DFT results

DFT (r2SCAN) run on 2D GeS (monolayer, SnS prototype), strained by +4% along armchair and clamped along zigzag, atoms relaxed from a polar structure (remark: not checked against measurements) finished: calculated bandgap energy = 2.13 eV
HSE06 on r2SCAN+rVV10 geometries run on Al-doped polar orthorhombic HfO2 (Pca2₁) with Al on 6.25% of cation sites and charge-compensating vacancies on 1.56% of O sites, coherent with the (001) plane of the polar phase at +2% biaxial strain, in its own most stable orientation, one SQS supercell (Hf30Al2O63) (remark: not checked against measurements) finished: calculated bandgap energy (counting any defect levels) = 5.33 eV